Crystal; Symmetry; Case; Functional; Remark; DOS near EF (about ±0.2 eV) [states/eV per atom]
WGeSi (110); P4/mmm; 9.2 Å film; DFT-PBE; doubtful; 0.505
TiMo3N2 (010); Imm2; 4.2 Å film; DFT-r2SCAN; -; 0.634
NiAl3 (010); P21/m; 8.6 Å film; PW91; doubtful; 0.348
Hf2TiSe3Te3; Cm; free-standing 2D crystal, 1 layer; vdW-DF-C09; -; 0.253